Calculated properties

With SevenNet-l3i5 (machine-learned potential), we obtain for Zn2Cd3S4Te in Imm2 a bulk modulus of 53 GPa.
With PBEsol, we obtain for Fe2YS3 in P-3m1 (remark: not the ground state) a bulk modulus of 91 GPa.
With PET-OMat-S (machine-learned potential), we obtain for Zr2AuCu in P4/mmm (remark: doubtful: it relaxed to a cell whose proportions differ from the given one's by over 8%) a bulk modulus of 119 GPa.
Calculations on TiHfPb2Se6 in P-1 with PET-MAD-S 1.6 (machine-learned potential) yield a bulk modulus of 23 GPa.
With PBEsol, we obtain for Rb2SeF4Br2 in I4/mmm a bulk modulus of 15 GPa.
With PET-OMAD-S (machine-learned potential), we obtain for LuCN2F in Cmcm (remark: doubtful: it relaxed to a cell whose proportions differ from the given one's by over 8%) a bulk modulus of 62 GPa.
Calculations on Mo3NbTaHf in Cmm2 with PBEsol yield a bulk modulus of 211 GPa.
Calculations on Al2AuPt3Mg4 in C2 with PBEsol yield a bulk modulus of 105 GPa.
With PBEsol, we obtain for AgCu4Y in F-43m a bulk modulus of 125 GPa.
With PBEsol, we obtain for Ag2TlCsBr3Cl in P1 a bulk modulus of 11 GPa.
With Stillinger-Weber (force field), we obtain for ordered Hg0.5Zn0.5Se in P3m1 a bulk modulus of 59 GPa.
Calculations on Cu6ZnSi in P-6m2 with PBEsol yield a bulk modulus of 162 GPa.
Calculations on GaMgTlI2Br4 in C2 with PBEsol yield a bulk modulus of 18 GPa.
Calculations on PbMgS2 in P63mc with rVV10 yield a bulk modulus of 42 GPa.
Calculations on Ca2LiNS in P4/mmm with PBEsol yield a bulk modulus of 68 GPa.
Calculations on Zn2LaBaGe2 in P-3m1 with HSE06 yield a bulk modulus of 57 GPa.
Calculations on Ag2HPS4 in P1 with r2SCAN yield a bulk modulus of 28 GPa.
With MACE-MPA-0 (machine-learned potential), we obtain for Cu3RbO2 in P-3m1 a bulk modulus of 27 GPa.
Calculations on GaGd3O6 in Cm with PBEsol yield a bulk modulus of 53 GPa.
With PBEsol, we obtain for Ba2CaTaO6 in C2/m a bulk modulus of 112 GPa.
With PBEsol, we obtain for SrMgCu in P4/nmm a bulk modulus of 32 GPa.
Calculations on Ta3Cu in P4/mmm with EAM (force field) yield a bulk modulus of 142 GPa.
With HSE06, we obtain for ZnYSi in I41md a bulk modulus of 90 GPa.
With PET-OMAD-S (machine-learned potential), we obtain for SrPtSi3 in I4mm a bulk modulus of 99 GPa.